Calculated properties

Q: What does DFT-r2SCAN give for RbCaBi [P4/nmm]?
A: The electronic permittivity by r2SCAN is 6.07.

Task: estimate the DFT-r2SCAN result for O14 Rb3 Ta3 V2 [P31m].
Answer: electronic permittivity by r2SCAN 4.42

Task: estimate the DFT-r2SCAN result for CsKZrF6 [F-43m].
Answer: electronic permittivity by r2SCAN 1.93

Task: estimate the DFT-r2SCAN result for C2 N2 S2 Sr1 [P4̄m2].
Answer: electronic permittivity by r2SCAN 3.06

Task: estimate the DFT-r2SCAN result for I1 Li2 O6 Y1 [R3̄].
Answer: electronic permittivity by r2SCAN 3.40

Task: estimate the DFT-r2SCAN result for LiSbS2 [C2/m].
Answer: electronic permittivity by r2SCAN 7.17

Task: estimate the DFT-r2SCAN result for Li5 Nb5 O24 W3 [R3].
Answer: electronic permittivity by r2SCAN 5.06

Task: estimate the DFT-r2SCAN result for As1 Ga2 H2 Sr1 [Cm].
Answer: electronic permittivity by r2SCAN 9.85

Q: What does DFT-r2SCAN give for Ca1 F1 N1 Sr1 [R3m]?
A: The electronic permittivity by r2SCAN is 4.15.

Q: What does DFT-r2SCAN give for K1 Li1 S2 Zn1 [I4̄m2]?
A: The electronic permittivity by r2SCAN is 4.09.

Q: What does DFT-r2SCAN give for P3 Y1 Zn3 [P6₃/mmc]?
A: The electronic permittivity by r2SCAN is 11.78.

Q: What does DFT-r2SCAN give for Al1 In1 Te3 [Cc]?
A: The electronic permittivity by r2SCAN is 8.02.